Computed values

LiMn2O4 (Pnma) was studied in r²SCAN+U, where its mass per unit volume equals 4.48 g/cc. In the lab, LiMn2O4 (spinel, Fd-3m) shows a density of 4.2 g/cm³.
FeAlGe2 (Cmmm) was studied in r2SCAN, where its mass per unit volume equals 6.04 g/cc, its decomposition energy (negative if stable) equals 95 meV/atom, its cohesive energy per atom equals 4.03 eV/atom and its Fermi-level density of states equals 0.30 per eV per atom.
Within r2SCAN, tetragonal Cu5 Ir3 (No. 85) is found to have a mass per unit volume of 14.48 g/cc, a decomposition energy (negative if stable) of 143 meV/atom, a cohesive energy per atom of 4.96 eV/atom and a Fermi-level density of states of 0.52 per eV per atom.
Within r²SCAN+rVV10, cubic C1 O2 (No. 205) is found to have a mass per unit volume of 1.81 g/cc, a decomposition energy (negative if stable) of -217 meV/atom and a cohesive energy per atom of 5.85 eV/atom. As measured, it has a density of 1522 kg/m³ (solid, 213 K).
monoclinic As4 Ca3 Ga3 (No. 11) was studied in r2SCAN, where its mass per unit volume equals 4.39 g/cc, its decomposition energy (negative if stable) equals 19 meV/atom and its cohesive energy per atom equals 3.56 eV/atom.
VAl3C3 (P63/mmc) was studied in r2SCAN, where its mass per unit volume equals 3.70 g/cc, its decomposition energy (negative if stable) equals 136 meV/atom, its cohesive energy per atom equals 5.67 eV/atom and its Fermi-level density of states equals 0.16 per eV per atom.
Within r2SCAN, Rh2GeS5 (P-1) is found to have a mass per unit volume of 4.98 g/cc, a decomposition energy (negative if stable) of 42 meV/atom and a cohesive energy per atom of 4.19 eV/atom.
Within r²SCAN+rVV10, monoclinic Mg1 Se6 Ti3 (No. 11) is found to have a mass per unit volume of 5.01 g/cc, a cohesive energy per atom of 4.58 eV/atom and a Fermi-level density of states of 0.234 per eV per atom.
Within r2SCAN, monoclinic K1 O8 Tc4 (No. 12) is found to have a mass per unit volume of 6.12 g/cc, a decomposition energy (negative if stable) of 8 meV/atom and a cohesive energy per atom of 5.41 eV/atom.
Within r2SCAN, cubic La1 Mg1 Na1 O6 W1 (No. 216) is found to have a mass per unit volume of 6.46 g/cc and a cohesive energy per atom of 6.01 eV/atom.
Within LAK, monoclinic P4 Zn1 (No. 14) is found to have a mass per unit volume of 3.27 g/cc and a decomposition energy (negative if stable) of 68 meV/atom.
Within r2SCAN, hexagonal Al3 Cu1 O5 (No. 194) is found to have a mass per unit volume of 4.34 g/cc, a decomposition energy (negative if stable) of 274 meV/atom and a cohesive energy per atom of 5.79 eV/atom.
Within r2SCAN, hexagonal Al1 Mg3 N4 Sc1 (No. 186) is found to have a mass per unit volume of 3.01 g/cc, a decomposition energy (negative if stable) of 318 meV/atom and a cohesive energy per atom of 4.59 eV/atom.
A15 Nb₃Ga (No. 223) was studied in r2SCAN, where its mass per unit volume equals 8.40 g/cc, its decomposition energy (negative if stable) equals 45 meV/atom, its cohesive energy per atom equals 5.77 eV/atom and its Fermi-level density of states equals 1.55 per eV per atom.
Within r²SCAN+U, triclinic Co1 Cu1 F6 Rb1 (No. 1) is found to have a mass per unit volume of 3.99 g/cc and a decomposition energy (negative if stable) of 4 meV/atom.
Within r2SCAN, tetragonal Ni6 Si1 V1 (No. 123) is found to have a mass per unit volume of 8.41 g/cc, a decomposition energy (negative if stable) of 18 meV/atom, a cohesive energy per atom of 4.97 eV/atom and a Fermi-level density of states of 0.57 per eV per atom.